First-principles data

We ran HSE12 on gamma-Ti₃O₅ (remark: doubtful: the average over energy may be far from the value at the Fermi level itself, and can even change the other way) and found that its average DOS within approximately ±0.4 eV of the Fermi level is 0.183 states/eV per atom.
When C_N in Mo₃N₂ (space group R-3m, rhombohedral) (substitution level 1/14) is calculated with DFT-PBEsol, the average DOS within approximately ±0.4 eV of the Fermi level is 0.516 states/eV per atom.
We ran DFT-PBEsol on S_Se (4-fold site) in Co₄GaSe₈ (space group I-4m2, tetragonal) (substitution level 1/16) and found that its average DOS within approximately ±0.4 eV of the Fermi level is 0.582 states/eV per atom.
We ran DFT (r2SCAN) on PdZn₅ (space group Amm2, orthorhombic) and found that its average DOS within approximately ±0.4 eV of the Fermi level is 0.246 states/eV per atom.
We ran DFT-PBEsol on Sc₆Mn₃AlGa₂C₃ (space group C2/m, monoclinic) and found that its average DOS within approximately ±0.4 eV of the Fermi level is 0.453 states/eV per atom and its ΔH_mix relative to Sc₂MnGaC (P4/mmm) and Sc₂MnAlC (P4/mmm) is -0.813 meV per atom.
When Br_Te (site 2 of 2) in Sc₄GeTe₃ (space group Cmmm, orthorhombic) (substitution level 1/12) is calculated with DFT (LDA), the average DOS within approximately ±0.4 eV of the Fermi level is 0.542 states/eV per atom.
We ran hybrid DFT (HSE06) on ScZr₁₂Zn₃ (space group P4/mmm, tetragonal) and found that its average DOS within approximately ±0.4 eV of the Fermi level is 0.825 states/eV per atom.
We ran HISS on Nb_Ta (11-fold site) in TaRuB (space group Pmma, orthorhombic) (substitution level 1/12) (remark: doubtful: the cells may differ in a second way, such as a distortion that only some of them made, so their differences needn't come from the stated change) and found that its average DOS within approximately ±0.4 eV of the Fermi level is 0.223 states/eV per atom.